First-principles data

- La3Ni4Ga2 (space group C2/m), (100) biaxial strain, ε_∥ = +1.6%, ε_⊥ = 0: r²SCAN mean distance to the nearest neighbour 2.624 Å, shortest distance from Ni to its first shell of neighbours 2.451 Å, longest distance from Ni to its first shell of neighbours 3.250 Å
- Lu2Pt2O7 (space group Fd-3m), -3.6% biaxial strain in the (111) plane, other dimensions held: r²SCAN mean distance to the nearest neighbour 2.017 Å, shortest distance from O to its first shell of neighbours 1.972 Å, longest distance from O to its first shell of neighbours 2.161 Å
- Ga4As3Sb (space group P-4m2), on the lattice of In4As3Sb: r²SCAN mean distance to the nearest neighbour 2.681 Å, mean distance from the Ga site to its 4 nearest neighbours 2.696 Å
- Ge3S4Se2, sheet: GGA-PBEsol mean distance to the nearest neighbour 2.425 Å, height between the outermost atoms 3.103 Å, lattice constant a 3.452 Å, lattice constant b 17.92 Å, mean distance from the Ge site to its 6 nearest neighbours 2.453 Å
- Sc2IrAgAl4 (space group Amm2), (010) biaxial strain, ε_∥ = -1.5%, ε_⊥ = 0: r²SCAN mean distance to the nearest neighbour 2.580 Å, shortest distance from Sc to its first shell of neighbours 2.715 Å, longest distance from Sc to its first shell of neighbours 3.249 Å
- ScIrCoGe (space group F-43m), in the unit cell of ScIrCoSn: r²SCAN mean distance to the nearest neighbour 2.754 Å, mean distance from the Ge site to its 8 nearest neighbours 2.754 Å
- Cr3Ni (space group Pm-3n), +1% biaxial strain in the (001) plane, other dimensions held: r²SCAN mean distance to the nearest neighbour 2.298 Å, shortest distance from Ni to its first shell of neighbours 2.493 Å, longest distance from Ni to its first shell of neighbours 2.509 Å
- SrMg2Ag2 (space group I4/mmm), in the unit cell of SrMg2Zn2: GGA-PBEsol mean distance to the nearest neighbour 2.864 Å, mean distance from the Ag site to its 5 nearest neighbours 2.748 Å
- CaAuAg3 (space group I4mm), in the unit cell of CaAuCd3: r²SCAN mean distance to the nearest neighbour 2.892 Å, mean distance from the Ag site to its first shell of neighbours 2.919 Å
- Ca3Fe2O4Cl2 (space group I4/mmm), on the lattice of Sr3Fe2O4Cl2: r²SCAN mean distance to the nearest neighbour 2.324 Å, mean distance from the Ca site to its first shell of neighbours 2.531 Å
- Sr3HfTiO7 (space group I4mm), +2.25% biaxial strain in the (110) plane, other dimensions held: r²SCAN mean distance to the nearest neighbour 2.169 Å, shortest distance from Ti to its first shell of neighbours 1.937 Å, longest distance from Ti to its first shell of neighbours 2.032 Å
- GeBiSbS4, sheet: r²SCAN mean distance to the nearest neighbour 2.667 Å, height between the outermost atoms 9.690 Å, lattice constant a 3.920 Å, lattice constant b 6.808 Å, mean distance from the S site to its first shell of neighbours 2.787 Å